Simulation summary

Zn6Se2STe3 in No. 157; WC; formation enthalpy: -0.45 eV per atom
LaYAl2O6 in No. 155, neutral missing yttrium atom, relative to the pure elements, supercell of 40 atoms; MACE-MPA-0 (machine-learned potential); defect formation enthalpy ΔHf: 11.10 eV
CdCl2-type cobalt(II) chloride, two-dimensional (2D) nanosheet, 1-layer; HSE03; valence band maximum below the vacuum level: 8.11 eV
sodium tetrathiostannate (Na4SnS4) in No. 114, (001) slab, d_slab = 13.9 Å; r²SCAN; valence band maximum below the vacuum level: 6.18 eV
In2BAs3 in No. 8; GGA-PBEsol; cell parameter a: 6.983 Å; lattice parameter b: 11.90 Å; unit-cell edge length c: 3.910 Å; ρ: 5.737 g/cm3; average distance from each atom to its closest neighbor: 2.272 Å; mean As NN distance: 2.125 Å
TiCuAl2 in P4/mmm; PET-MAD-S 1.6 (machine-learned potential); compression modulus: 118 GPa
FeCo2Si in No. 225, (110) slab, d_slab = 5.9 Å; GGA-PBEsol; workfunction: 4.94 eV
RbNa2BO3 in Pmmn; r²SCAN (remark: doubtful: it includes the strain energy of another functional's geometry); formation enthalpy: -2.17 eV per atom
VCoSi in No. 216; GGA-PBE; cell parameter a: 5.419 Å
titanium orthosilicate (TiSiO4) in No. 65, (010) slab, d_slab = 12.5 Å; DFT-LDA; average distance from each atom to its closest neighbor: 1.792 Å; vertical distance between the film's topmost and bottommost nuclei: 11.85 Å; minimum interatomic distance: 1.685 Å
Hg2Zn3S4Se in No. 160, (11-20) slab, d_slab = 4.0 Å; PBEsol+D3 (remark: doubtful: it includes the strain energy of another functional's geometry); surface energy: 0.52 J m⁻²
PdNiSi2 in No. 11; GGA-PBEsol; electronic density of states near the Fermi level (within about 0.4 eV): 0.322 states/eV per atom